First-principles data

At the HSE06 level, MnIrCoGe (F-43m) (at 9 GPa) shows a lowest Γ-point phonon frequency excluding acoustic modes (imaginary reported as negative) of 191.5 cm⁻¹. According to DD-r2SCANH, solid hydrogen peroxide (HO) (+2.4% biaxial strain in the (110) plane, other dimensions held) has a theoretical lowest direct band-gap energy E_dir of 10.62 eV. At the r²SCAN level, LuLi₃As₂ (P-3m1, trigonal) shows a V/N of 16.8 Å³/atom. At the r²SCAN level, ZnTi₂Ge (I4/mmm, tetragonal) shows a 300 K lattice-scattering resistivity in the basal plane of 18.41 μΩ-cm, a phonon contribution to the c-axis resistivity at 300 K of 36.81 μΩ-cm, an electron-phonon coupling strength λ of 0.361 and an electronic mean free path at T = 300 K of 5.968 nm.